formula	symmetry	theory	L*	a* value	color parameter b*	chroma C*
MgCu2Zn10	Fmmm, #69	DFT (r2SCAN)	90	1	1	1
Cu5AgAu4	P4/mmm, #123	DFT (r2SCAN)	84	2	11	11
Ca2PdAl	R3m	r2SCAN+rVV10	84	5	3	6
Ag2ZnAlS4	I-4	DFT (r2SCAN)	39	1	-9	9
Li2PdIn	F-43m, #216	DFT (r2SCAN)	92	-4	24	25
Mg3NiGa3	C2/m, #12	DFT (r2SCAN)	79	6	-6	8
LaYAg	I4mm, #107	DFT (r2SCAN)	81	1	4	4
TaPd2Pt4	C2/m	DFT (r2SCAN)	81	2	-2	2
PdPt5As	P4/mmm, #123	DFT (r2SCAN)	83	-1	4	4
Mg3Pd2Al9	Immm, #71	DFT (r2SCAN)	87	1	-3	3
Sc6Rh5Ga	Immm, #71	DFT (r2SCAN)	70	11	13	16
ZrNi6Sn	P4/mmm, #123	DFT (r2SCAN)	82	1	11	11